First-principles data

With DFT-r2SCAN, we obtain for an In atom (bonded to 4 O; 3.73 Å from the defect) at an O vacancy holding one H (charge -1; as H on metal; the missing O was bonded to 2 In and 1 Zn; nearest metals In at 1.6 Å, In at 1.8 Å, Zn at 2.2 Å, Zn at 2.6 Å and In at 3.4 Å) in amorphous InGaZnO4 with a low mass density of 5.24 g cm⁻³ (remark: not checked against measurements; a learned potential made the glass; metals trap two of the electrons, and in HSE06 such forms are almost never as stable as charge +1; without the cell's charged background, about 0.2 eV higher per unit of positive charge; with the core hole its sign may differ) an In 1s binding energy shift in the initial-state approximation, relative to the In mean in the pristine film of 0.30 eV and an initial-state In 1s core-level binding energy shift relative to the same atom in the defect-free structure of 0.13 eV.